{"formula": "methylated amorphous SiO2 (a model of SiOCH), with 2.8 Si-CH3 and 1.4 OH per nm²", "case": "reaction O-H* + Al(iBu)3 → O-Al(iBu)2* + isobutane (Al(iBu)3 = triisobutylaluminium), 1.45 nm² cell, gas at 10 Pa", "xc": "transition-state theory on optB88-vdW//r2SCAN+rVV10", "remark": "r2SCAN+rVV10 missed its lab check on sticking probabilities; one patch of a glass that a learned potential made; the slab may have a lower form", "log10 of the rate constant of the reverse reaction in s⁻¹ at 250 °C": -4.2, "log10 of the reaction probability at 250 °C": 0.0}
{"formula": "amorphous InGaZnO4", "case": "Ga atom (neighbours O at 1.88, 1.89, 1.95, 1.99 and 2.09 Å; nearest metal Zn at 3.08 Å; 2.48 Å from the defect) at interstitial H (charge +1; as a hydroxyl; nearest metals Ga at 2.4 Å, Ga at 2.5 Å, Zn at 2.7 Å, Ga at 3.0 Å and Ga at 3.1 Å)", "xc": "r2SCAN", "remark": "not checked against measurements; a learned potential made the glass; without the cell's charged background, about 0.2 eV higher per unit of positive charge; with the core hole its sign may differ", "initial-state Ga 1s core-level binding energy shift relative to the Ga average in the defect-free film [eV]": 0.42, "Ga 1s binding energy shift without final-state effects, relative to the same atom in the absence of the defect [eV]": 0.46}